First-principles data

compound  symmetry  case  functional  remark  spacing of the Ta-Ta neighbours stretched most by the load at 25% strain in tension [Å]  spacing of the Ta-Ta neighbours stretched most by the load at 27.5% strain in tension [Å]  spacing of the Ta-Ta neighbours stretched most by the load at 30% strain in tension [Å]  spacing of the Ta-Ta neighbours stretched most by the load at 32.5% strain in tension [Å]  spacing of the Ta-Ta neighbours stretched most by the load at 35% strain in tension [Å]  spacing of the Ta-Ta neighbours stretched most by the load at 37.5% strain in tension [Å]
Ta  #229  stretched along [110], otherwise unconstrained  r2SCAN  past the first instability in r2SCAN  3.296  3.347  3.398  3.448  3.499  3.550